Computed values

SnPtS2Se2 (P-3m1), -1% biaxial strain in the (0001) plane by rVV10 -> mean density of states in a window of roughly ±0.2 eV centred on EF 0.143 states/eV per atom, strain energy 1.814 meV/atom, mean in-plane stress σ∥ (positive = tensile) -1.247 GPa
monoclinic InZnAs2 (P2/m) by HSE06 hybrid DFT -> mean density of states in a window of roughly ±0.2 eV centred on EF 0.318 states/eV per atom, Fermi-surface average of vF 8.817 10⁵ m/s
hexagonal MoN (P6_3/mmc), under uniaxial strain of +0.5% in the [0001] direction by HSE12s -> mean density of states in a window of roughly ±0.2 eV centred on EF 0.269 states/eV per atom, strain energy 0.520 meV/atom, uniaxial stress (+ tensile, − compressive) 3.768 GPa
tetragonal CdPbAs2 (P-4m2), constrained to the CdSnAs2 lattice by TASK -> mean density of states in a window of roughly ±0.2 eV centred on EF 0.068 states/eV per atom
tetragonal WTaMoRu (P4mm) by DFT-LDA -> mean density of states in a window of roughly ±0.2 eV centred on EF 0.704 states/eV per atom, Fermi-surface average of vF 3.558 10⁵ m/s
tetragonal TiCuSi2 (P4/nmm) by DFT-LDA -> mean density of states in a window of roughly ±0.2 eV centred on EF 0.493 states/eV per atom
cubic CuPd2Sn (Fm-3m), constrained to the HfPd2Sn lattice by PBEsol+D3(BJ)-ATM -> mean density of states in a window of roughly ±0.2 eV centred on EF 0.437 states/eV per atom, Fermi-surface average of vF 8.238 10⁵ m/s
tetragonal Pd5CdAs (P4/mmm) by rVV10 -> mean density of states in a window of roughly ±0.2 eV centred on EF 0.368 states/eV per atom
beta-WP2, strained +2.25% in shear between [010] and [100] by HSE06 hybrid DFT -> mean density of states in a window of roughly ±0.2 eV centred on EF 0.138 states/eV per atom
hexagonal Ca2PdAgP2 (P-6m2) by HSEsol+SOC -> mean density of states in a window of roughly ±0.2 eV centred on EF 0.160 states/eV per atom
C40 NbSi2 (P6_422) by r2SCAN meta-GGA -> mean density of states in a window of roughly ±0.2 eV centred on EF 0.347 states/eV per atom
tetragonal AuAg3 (I4/mmm), -2% isotropic strain within the (001) plane by r2SCAN meta-GGA -> mean density of states in a window of roughly ±0.2 eV centred on EF 0.248 states/eV per atom, Fermi-surface average of vF 13.55 10⁵ m/s, strain energy 4.756 meV/atom, mean in-plane stress σ∥ (positive = tensile) -2.130 GPa
orthorhombic Ba2Ir2RhAuB4 (C222) by rev-vdW-DF2 -> mean density of states in a window of roughly ±0.2 eV centred on EF 0.356 states/eV per atom
RuIr3 (Cmmm) by WC -> mean density of states in a window of roughly ±0.2 eV centred on EF 0.902 states/eV per atom, Fermi-surface average of vF 6.508 10⁵ m/s
trigonal Mg3Cu2ZnSi2 (P3m1) by r2SCAN meta-GGA -> mean density of states in a window of roughly ±0.2 eV centred on EF 0.250 states/eV per atom
tetragonal BaPt2As (I-42d), under uniaxial strain of -3% in the [110] direction by r2SCAN+SOC (remark: doubtful) -> mean density of states in a window of roughly ±0.2 eV centred on EF 0.305 states/eV per atom